r2SCAN predicts that RbAsBrF₃ (#2) has an EFG V_zz (Rb) of 1.54 ×10²¹ V/m², a Rb quadrupolar asymmetry parameter η_Q of 0.19, a magnitude of the Rb quadrupole coupling constant of 4.98 MHz, a maximum rubidium nuclear quadrupole resonance (NQR) frequency of 2.51 MHz, an EFG V_zz (As) of -23.3 ×10²¹ V/m² and an As quadrupolar asymmetry parameter η_Q of 0.12.
r2SCAN gives Ta₂Au (#139) an EFG V_zz (Ta) of -1.37 ×10²¹ V/m², a Ta quadrupolar asymmetry parameter η_Q of 0.00, a magnitude of the Ta quadrupole coupling constant of 105 MHz and a maximum tantalum nuclear quadrupole resonance (NQR) frequency of 22.5 MHz.
r2SCAN predicts that BaNb2O6 (Pbam) has an EFG V_zz (Ba) of 11.9 ×10²¹ V/m², a Ba quadrupolar asymmetry parameter η_Q of 0.04, a magnitude of the Ba quadrupole coupling constant of 67.7 MHz, a maximum barium nuclear quadrupole resonance (NQR) frequency of 33.9 MHz, an EFG V_zz (Nb) of -6.74 ×10²¹ V/m² and a Nb quadrupolar asymmetry parameter η_Q of 0.85.
r2SCAN+rVV10 gives Cu₂GeTe₃ (#43) an EFG V_zz (Ge) of -5.28 ×10²¹ V/m², a Ge quadrupolar asymmetry parameter η_Q of 0.80, a magnitude of the Ge quadrupole coupling constant of 25.0 MHz and a maximum germanium nuclear quadrupole resonance (NQR) frequency of 3.95 MHz.